{"compound": "Ge2 Sc5 Te2", "space_group": "Cmce, no. 64", "method": "r2SCAN+rVV10", "remark": "the magnetic order is undecided", "largest atomic magnetic moment [μ_B]": 0.37, "saturation magnetization [T]": 0.12, "abs(P(E_F)) [%]": 15, "energetic preference for ferromagnetism over the lowest-lying alternative ordering [meV per magnetic atom]": 2}
{"compound": "Hg1 Li2 O4 Si1", "space_group": "I-42m, no. 121", "method": "r2SCAN+rVV10", "bulk modulus B_0 [GPa]": 92}
{"compound": "Ge1 Mo1 Sc1(001)", "space_group": "I4/mmm, no. 139", "system": "slab: large", "method": "DFT (r2SCAN)", "adsorption energy of H2O calculated with the r²SCAN functional [eV]": -0.83, "adsorption energy of NH3 calculated with the r²SCAN functional [eV]": -0.95, "H2O adsorption energy minus NH3 adsorption energy with the r2SCAN meta-GGA functional [eV]": 0.126}
{"compound": "Sb3 Te2(0001)", "space_group": "P-3m1, no. 164", "method": "DFT (PBEsol)", "surface energy γ [J/m^2]": 0.2}
{"compound": "O4 Rh2 Zn1", "space_group": "Fd-3m, no. 227", "system": "element: O", "method": "r2SCAN, harmonic", "r2SCAN frequency of the lowest optical mode at Γ (negative values denote imaginary frequencies) [cm⁻¹]": 170, "highest Γ-point phonon frequency without LO-TO splitting (r2SCAN) [cm⁻¹]": 619, "lowest wavenumber of the cell-doubling phonons calculated with r2SCAN (negative if imaginary) [cm⁻¹]": 92, "largest imaginary phonon frequency (r2SCAN, given as negative, 0 if none) [cm⁻¹]": 0, "max. phonon freq. (r2SCAN) [cm⁻¹]": 628, "centre of gravity of the r²SCAN vibrational density of states [cm⁻¹]": 385}
{"compound": "K2PtIn", "space_group": "P4/nmm", "method": "DFT (r2SCAN)", "volume per atom [Å³/atom]": 37}
{"compound": "Ca1 Ho1 O6 V2", "space_group": "Pc, no. 7", "method": "r2SCAN+U", "O vacancy formation energy E_vac at the surface [eV]": 4.48}
{"compound": "In26GaP27", "space_group": "F-43m", "method": "r2SCAN+rVV10", "volume per atom [Å³/atom]": 25}